LDA on r2SCAN+rVV10 geometries gives a vacancy of N at the 180° domain wall on (11-20) in wurtzite GaN (the armchair inversion boundary, charge +1, one defect per 114 Å² of wall, wall moving held flat) (remark: not checked against measurements) an intrinsic domain-wall motion barrier (no defect) for the same wall area of 2.277 eV.

PBEsol on r2SCAN+rVV10 geometries gives substitutional N_O defect at the (010) 180° domain wall of Pca2_1 ZrO₂ (DW type: tetragonal pattern conserved with no polar-layer offset, charge: -1, defect position in nonpolar parent cell: (0.25, 0.25, 0.25), site: 4-fold O, DW area per defect: 54 Å², DW motion: O stays in its cation tetrahedron) (remark: not checked against measurements) an intrinsic domain-wall motion barrier (no defect) for the same wall area of 0.098 eV.

PBEsol on r2SCAN+rVV10 geometries gives a missing O atom at the (010) 180° domain wall of ferroelectric orthorhombic HfO₂ (space group Pca2₁) (DW type: tetragonal pattern conserved with no polar-layer offset, charge: +1, defect position in nonpolar parent cell: (0.25, 0.25, 0.25), site: 4-fold O, DW area per defect: 53 Å², DW motion: O stays in its cation tetrahedron) (remark: not checked against measurements) an intrinsic domain-wall motion barrier (no defect) for the same wall area of 0.234 eV.

r2SCAN+rVV10 predicts that N on the O site at the 180° domain boundary on the (213̄0) plane in wurtzite ZnO (an IDB* broken by a kink at every 2.5 cells, which steps forward by shifting these kinks along, carrying one defect of charge -1 on every 89 Å² of wall) (remark: not checked against measurements) has an intrinsic domain-wall motion barrier (no defect) for the same wall area of 0.491 eV.